Calculated properties

| Crystal | Functional | Remark | Result |
|---|---|---|---|
| the reaction SiCl* → Cl* + Si* on Rh(211) | optB88-vdW//rev-vdW-DF2 | the same calculation in rev-vdW-DF2 missed its lab check | activation energy from the adsorbed reactant 0.50 eV |
| splitting of chemisorbed CCN into adsorbed C2 and a nitrogen adatom on Si-terminated NbSi2(10-12) | optB88-vdW//rev-vdW-DF2 | the same calculation in rev-vdW-DF2 missed its lab check; the surface itself rearranges | activation energy from the adsorbed reactant 1.13 eV |
| the reaction CH2CHCHCHO* → CH2CHCHCO* + H* on Ru(0001) | r2SCAN+rVV10//rev-vdW-DF2 | the same calculation in rev-vdW-DF2 missed its lab check | activation energy from the adsorbed reactant 0.23 eV |
| c-[CCCCCH(O)CH]* → CCHCH(O)CCC* on Mo(110) | RPBE//rev-vdW-DF2 | - | activation energy from the adsorbed reactant 0.48 eV |
| the reaction SiH3CH2CHCH2* → SiH2CH2CHCH2* + H* on Si-terminated CoSi2(111) | rev-vdW-DF2 | this method missed its lab check | activation energy from the adsorbed reactant 0.52 eV; TS energy vs. gas-phase reactant -0.18 eV |
| surface reaction CHCHCCHCHC_ads → CHCCHCHC_ads + CH_ads over Ni(111) | rev-vdW-DF2 | this method missed its lab check; the barrier may be too low, as DFT didn't follow the whole path | activation energy from the adsorbed reactant 0.81 eV |
| splitting of chemisorbed CH3C(CH2)N into adsorbed CH2C(CH2)N and a hydrogen adatom on Si-terminated TaSi2(10-12) | rev-vdW-DF2 | this method missed its lab check; the surface itself rearranges | activation energy from the adsorbed reactant 1.29 eV |
| surface reaction SiI3CH3_ads → CH3_ads + SiI3_ads over Cu(111) | RPBE//rev-vdW-DF2 | the path may rise further; only an estimate, as no saddle converged; further bonds break past the saddle; the reactant is unbound in this method, so this means little; the top lies below the separated reactants or products | activation energy from the adsorbed reactant -0.02 eV |